First-principles data

compound	symmetry	theory	remark	maximum zone-center phonon frequency (no LO-TO splitting) [cm^-1]
tetragonal Y$_2$Rh$_2$Au	P4/mbm	MACE-MPA-0 (machine-learned potential)	without LO-TO splitting	188
orthorhombic AuCu$_3$	Pmmm	EAM (force field)	without LO-TO splitting	243
BaScCuTe3	P21/m	SevenNet-l3i5+D3(BJ) (machine-learned potential)	without LO-TO splitting	220
rhombohedral In$_4$AlN$_3$P$_2$	R3m	PET-OMat-S (machine-learned potential)	without LO-TO splitting	690
tetragonal NbAu	P4/mmm	DFT-PBEsol	without LO-TO splitting	190
tetragonal Sr$_2$CoTcO$_6$	I4/m	MACE-MPA-0 (machine-learned potential)	not the ground state; without LO-TO splitting	614
orthorhombic Ni$_5$GeAs$_2$	Immm	PET-OMat-S (machine-learned potential)	without LO-TO splitting	292
BaPdInSn2	I4mm	MACE-MPA-0 (machine-learned potential)	without LO-TO splitting	152
rhombohedral RuRh$_2$Pd	R$\bar{3}$m	DFT-PBEsol	without LO-TO splitting	251
cubic Ca$_2$AuGa	Fm$\bar{3}$m	DFT-PBEsol	without LO-TO splitting	202
trigonal Fe$_5$Ge	P$\bar{3}$m1	DFT-PBEsol	without LO-TO splitting	297
cubic CrMnIrSi	F$\bar{4}$3m	DFT-PBEsol	doubtful; without LO-TO splitting	323
monoclinic MgMnF$_4$	C2/c	PET-OMat-S (machine-learned potential)	without LO-TO splitting	462
rhombohedral Bi$_2$PoSe$_2$	R3m	PET-MAD-S 1.6+D3(BJ) (machine-learned potential)	without LO-TO splitting	157
tetragonal CrRh$_2$Co	I4/mmm	PET-OMat-S (machine-learned potential)	without LO-TO splitting	236
tetragonal YPd$_2$Zn$_4$	P4$_2$/mnm	PET-OMat-S (machine-learned potential)	without LO-TO splitting	211